Q: What does HSE06+SOC give for holes in Bi2Te3 (C2/m)?
A: The Seebeck coefficient at 300 K and a carrier concentration of 1e+18 cm⁻³ is 208 uV/K, the Seebeck coefficient at 300 K and a carrier concentration of 1e+19 cm⁻³ is 248 uV/K, the Seebeck coefficient at 300 K and a carrier concentration of 1e+20 cm⁻³ is 119 uV/K and the Seebeck coefficient at 300 K and a carrier concentration of 1e+21 cm⁻³ is 36 uV/K.

Q: What does HSE06+SOC give for holes in KPO3NH3 (P21/c) (remark: The holes are so heavy that they may hop rather than move in bands, which the calculation assumes)?
A: The Seebeck coefficient at 300 K and a carrier concentration of 1e+18 cm⁻³ is 797 uV/K, the Seebeck coefficient at 300 K and a carrier concentration of 1e+19 cm⁻³ is 599 uV/K, the Seebeck coefficient at 300 K and a carrier concentration of 1e+20 cm⁻³ is 401 uV/K and the Seebeck coefficient at 300 K and a carrier concentration of 1e+21 cm⁻³ is 208 uV/K.

Q: What does r2SCAN+SOC give for conduction-band electrons in tetragonal VCu3O4 (I-42m, no. 121) (remark: The undoped crystal's own electrons and holes change the coefficient by 10 μV/K or more up to 10¹⁹ per cm³ at 600 K and up to 10¹⁹ at 900 K, and the second set's often at heavier doping and lower temperature too. Those values hang on the gap, and on giving electrons and holes the same relaxation time. r2SCAN usually makes a gap too narrow. HSE06 gives these bands a gap of 1.79 eV)?
A: The Seebeck coefficient at 300 K and a carrier concentration of 1e+18 cm⁻³ is -427 uV/K, the Seebeck coefficient at 300 K and a carrier concentration of 1e+19 cm⁻³ is -234 uV/K, the Seebeck coefficient at 300 K and a carrier concentration of 1e+20 cm⁻³ is -81 uV/K and the Seebeck coefficient at 300 K and a carrier concentration of 1e+21 cm⁻³ is -28 uV/K.

Task: estimate the HSE06+SOC result for electrons in β-LiAl (Fd-3m).
Answer: Seebeck coefficient at 300 K and a carrier concentration of 1e+18 cm⁻³ -15 uV/K, Seebeck coefficient at 300 K and a carrier concentration of 1e+19 cm⁻³ -15 uV/K, Seebeck coefficient at 300 K and a carrier concentration of 1e+20 cm⁻³ -18 uV/K and Seebeck coefficient at 300 K and a carrier concentration of 1e+21 cm⁻³ -29 uV/K

Q: What does HSE06+SOC give for conduction-band electrons in orthorhombic Ba4TeSe3 (Pmmm, no. 47)?
A: The Seebeck coefficient at 300 K and a carrier concentration of 1e+18 cm⁻³ is -492 uV/K, the Seebeck coefficient at 300 K and a carrier concentration of 1e+19 cm⁻³ is -297 uV/K, the Seebeck coefficient at 300 K and a carrier concentration of 1e+20 cm⁻³ is -122 uV/K and the Seebeck coefficient at 300 K and a carrier concentration of 1e+21 cm⁻³ is -31 uV/K.

Task: estimate the r2SCAN+SOC result for holes in CdUO4 (Cmmm) (remark: The holes are so heavy that they may hop rather than move in bands, which the calculation assumes).
Answer: Seebeck coefficient at 300 K and a carrier concentration of 1e+18 cm⁻³ 770 uV/K, Seebeck coefficient at 300 K and a carrier concentration of 1e+19 cm⁻³ 572 uV/K, Seebeck coefficient at 300 K and a carrier concentration of 1e+20 cm⁻³ 374 uV/K and Seebeck coefficient at 300 K and a carrier concentration of 1e+21 cm⁻³ 175 uV/K

Task: estimate the r2SCAN+SOC result for electrons in AgGaO2 (Pna21) (remark: The undoped crystal's own electrons and holes change the coefficient by 10 μV/K or more up to 10¹⁸ per cm³ at 600 K and up to 10¹⁹ at 900 K, and the second set's often at heavier doping and lower temperature too. Those values hang on the gap, and on giving electrons and holes the same relaxation time. r2SCAN usually makes a gap too narrow. HSE06 gives these bands a gap of 1.78 eV).
Answer: Seebeck coefficient at 300 K and a carrier concentration of 1e+18 cm⁻³ -315 uV/K, Seebeck coefficient at 300 K and a carrier concentration of 1e+19 cm⁻³ -138 uV/K and Seebeck coefficient at 300 K and a carrier concentration of 1e+20 cm⁻³ -38 uV/K

Task: estimate the HSE06+SOC result for hole transport in triclinic TeSe3O (P1, no. 1).
Answer: Seebeck coefficient at 300 K and a carrier concentration of 1e+18 cm⁻³ 606 uV/K, Seebeck coefficient at 300 K and a carrier concentration of 1e+19 cm⁻³ 410 uV/K, Seebeck coefficient at 300 K and a carrier concentration of 1e+20 cm⁻³ 226 uV/K and Seebeck coefficient at 300 K and a carrier concentration of 1e+21 cm⁻³ 78 uV/K